Computed values

Within r2SCAN+rVV10, the ligand transfer F* + AlCl(CH3)2 → CH3* + AlFCl(CH3), which hands CH3 to a top Hf atom (originally bonded to 6 F) on non-crystalline HfF4 (1.39 nm² surface cell) (remark: one site of one small amorphous model) is found to have a bond distance of the new C–Hf bond in the final state of 2.17 Å.